Calculated properties

Q: What does RPBE on r2SCAN geometries give for interstitial V in TiC (space group Fm-3m) (remark: not checked against measurements)?
A: The V defect formation energy (reference: elemental bulk V) is 6.46 eV.

Task: estimate the PBEsol on r2SCAN geometries result for Re_Nb in NbB₂ (niobium diboride) (space group P6/mmm, No. 191) (remark: not checked against measurements).
Answer: dissolution energy of Re with elemental bulk Re and Nb as reference states 2.99 eV

Task: estimate the DD-PBE0 on r2SCAN geometries result for an extra Fe atom in amorphous HfO2 (charge 0, mean over cells' lowest sites) (remark: not checked against measurements; a learned potential made the glass; charge or spin leaves the guest in some cells; the glass settled further in some cells; this method may prefer other sites).
Answer: solution energy referenced to the isolated Fe atom -1.35 eV

Q: What does DFT-r2SCAN give for one excess Co atom in amorphous Si-rich silicon nitride (SiN) hydrogenated to 13 at.% H (q = 0, average of the lowest-energy sites of the cells) (remark: not checked against measurements; the glass is a bond-switching model; the glass settled further in some cells)?
A: The formation energy in the Co-rich limit (bulk Co reference) is 1.20 eV and the solution energy referenced to the isolated Co atom is -3.43 eV.

Task: estimate the optB86b-vdW on r2SCAN geometries result for Ge on Sc's site in ScAl (space group Pm-3m) (rich limits set by the pure elements or spontaneous vacancies, ignoring other compounds) (remark: not checked against measurements).
Answer: solution energy of Ge under Sc-rich conditions, relative to bulk Ge 1.31 eV and solution energy of Ge under Al-rich conditions, relative to bulk Ge 0.35 eV

Task: estimate the r2SCAN+rVV10 on rescaled r2SCAN geometries result for the V_Si–Cl complex in MoSi₂ (moly disilicide) (space group I4/mmm, No. 139) (Cl coordination: 5 Mo + 9 Si, incl. E_f of the Si vacancy, μ_Cl from Cl₂(g), μ_Si from elemental Si) (remark: not checked against measurements; vacancy energies converge slowly with the cell's size in this crystal).
Answer: energy of solution ΔE_sol (ZPE not included) 3.56 eV and solution energy including r2SCAN zero-point energy 3.58 eV

Task: estimate the RPBE on rescaled r2SCAN geometries result for the V_N–Ar complex in TaN (tantalum mononitride) (space group P-62m, No. 189) (Ar surrounded by 5 Ta and 4 N, including the cost of creating the vacancy, relative to gas-phase Ar and pure elemental N) (remark: not checked against measurements).
Answer: energy of solution ΔE_sol (ZPE not included) 14.31 eV and solution energy including r2SCAN zero-point energy 14.36 eV

Q: What does PBEsol on rescaled r2SCAN geometries give for Brᵢ in RuAl (ruthenium monoaluminide) (space group Pm-3m, No. 221) (minimum-energy Br site, neighbors: 2 Al and 4 Ru, Al dislodged from host lattice sites, HBr precursor giving off H₂) (remark: not checked against measurements; the small cell strains the interstitial, raising its energy)?
A: The energy of solution ΔE_sol (ZPE not included) is 7.10 eV and the solution energy including r2SCAN zero-point energy is 7.12 eV.

Q: What does RPBE on r2SCAN geometries give for Sn_C in V₂AlC (vanadium aluminium carbide) (space group P6₃/mmc, No. 194) (remark: not checked against measurements)?
A: The defect formation energy of dissolved Sn, carbon chemical potential from diamond, Sn from its bulk is 8.50 eV.

Q: What does optB86b-vdW on r2SCAN geometries give for Pt_Pd in Pd₂Si (dipalladium silicide) (space group P-62m, No. 189) (most stable of the symmetry-inequivalent sites) (remark: not checked against measurements)?
A: The dissolution energy of Pt with elemental bulk Pt and Pd as reference states is -0.08 eV.

Q: What does PBEsol on rescaled r2SCAN geometries give for interstitial P in VSi2 (space group P6222) (most stable site, P next to 4 Si and 4 V, P taken from P2 gas) (remark: not checked against measurements)?
A: The energy of solution ΔE_sol (ZPE not included) is 2.74 eV and the solution energy including r2SCAN zero-point energy is 2.79 eV.

Task: estimate the DFT-r2SCAN result for La_Ti in TiSi₂ (titanium disilicide) (space group Cmcm, No. 63) (remark: not checked against measurements).
Answer: dissolution energy of La with elemental bulk La and Ti as reference states 3.50 eV

Task: estimate the DFT-r2SCAN result for the Cl–vacancy complex in Ti (titanium) (space group P6₃/mmc, No. 194) (Cl coordination: 5 Ti, incl. E_f(vacancy), Cl source: Cl₂ gas) (remark: not checked against measurements).
Answer: energy of solution ΔE_sol (ZPE not included) 0.53 eV and ZPE-corrected solution energy 0.56 eV

Q: What does optB86b-vdW on r2SCAN geometries give for Ru_Rh in RhAl (rhodium aluminide) (space group Pm-3m, No. 221) (rich limits from the elemental reference phases or the onset of spontaneous vacancy formation, neglecting secondary compound phases) (remark: not checked against measurements)?
A: The solution energy of Ru under Rh-rich conditions, relative to bulk Ru is 0.22 eV and the solution energy of Ru under Al-rich conditions, relative to bulk Ru is -1.51 eV.

Q: What does PBE0-D3(BJ) on r2SCAN+rVV10 geometries give for one triplet O2 molecule in amorphous phase of MgSiO₃ (lowest-energy interstitial site of one cell, centre 2.33 Å from the nearest pristine host atom, shortest nonbonded contact O···O 2.63 Å) (remark: not checked against measurements; a learned potential made the glass; the search can miss sites where the gas takes an electron or reacts)?
A: The energy of solution from the gas phase (negative if energetically favourable) is 0.30 eV.

Q: What does optB86b-vdW on r2SCAN geometries give for Li_Ni in Ni₂Si (dinickel silicide) (space group Pnma, No. 62) (most stable of the symmetry-inequivalent sites) (remark: not checked against measurements)?
A: The dissolution energy of Li with elemental bulk Li and Ni as reference states is 0.36 eV.

Q: What does r2SCAN+rVV10 on r2SCAN geometries give for amorphous WO₃ with one added Ru atom (charge state +4, EF at midgap, averaged over the lowest-energy site of each cell) (remark: not checked against measurements; a learned potential made the glass; the glass settled further in some cells)?
A: The formation energy in the Ru-rich limit (bulk Ru reference) is -1.31 eV and the solution energy referenced to the isolated Ru atom is -7.98 eV.

Q: What does r2SCAN+rVV10 on rescaled r2SCAN geometries give for interstitial N in Ta (space group Im-3m) (most stable site, N next to 6 Ta, N taken from NH3 with release of H2) (remark: the same calculation in r2SCAN missed its lab check on heats of solution)?
A: The energy of solution ΔE_sol (ZPE not included) is -2.08 eV and the solution energy including r2SCAN zero-point energy is -2.50 eV.

Q: What does DFT-r2SCAN give for Sn_Hf in HfC (hafnium monocarbide) (space group Fm-3m, No. 225) (rich limits from the elemental reference phases or the onset of spontaneous vacancy formation, neglecting secondary compound phases) (remark: not checked against measurements)?
A: The solution energy of Sn under Hf-rich conditions, relative to bulk Sn is 5.23 eV and the solution energy of Sn under C-rich conditions, relative to bulk Sn is 3.78 eV.

Q: What does DFT-r2SCAN give for a vanadium dopant on an Au site in AuAl₂ (purple gold) (space group Fm-3m, No. 225) (rich limits from the elemental reference phases or the onset of spontaneous vacancy formation, neglecting secondary compound phases) (remark: not checked against measurements)?
A: The solution energy of V under Au-rich conditions, relative to bulk V is 3.30 eV and the solution energy of V under Al-rich conditions, relative to bulk V is 1.85 eV.

Q: What does r2SCAN+rVV10 on r2SCAN geometries give for amorphous Si₃N₄ with one added Hf atom (charge state +2, EF at midgap, averaged over the lowest-energy site of each cell) (remark: not checked against measurements; a learned potential made the glass; the guest binds to a flaw of the glass in some cells)?
A: The formation energy in the Hf-rich limit (bulk Hf reference) is 0.28 eV and the solution energy referenced to the isolated Hf atom is -6.41 eV.

Task: estimate the r2SCAN on r2SCAN+rVV10 geometries result for one Kr atom in amorphous phase of Zr₂Al₂O₇ (most favorable site in one cell, center to nearest glass atom 2.19 Å before insertion, shortest contact after insertion 2.61 Å for Kr–O) (remark: not checked against measurements; a learned potential made the glass; bonds of the glass change).
Answer: energy of solution from the gas phase (negative if energetically favourable) 2.34 eV

Q: What does rev-vdW-DF2 on r2SCAN+rVV10 geometries give for one H2O molecule in amorphous TiSi2O6 (at one cell's lowest site, centred 2.14 Å from the nearest atom of the undisturbed glass, closest contact O to Ti 2.24 Å) (remark: not checked against measurements; a learned potential made the glass; bonds of the glass change)?
A: The energy of solution from the gas phase (negative if energetically favourable) is -0.83 eV.

Task: estimate the optB86b-vdW on r2SCAN geometries result for Ni_W in W (wolfram) (space group Pm-3n, No. 223) (most stable of the symmetry-inequivalent sites) (remark: not checked against measurements).
Answer: Ni defect formation energy (reference: elemental bulk Ni) 0.49 eV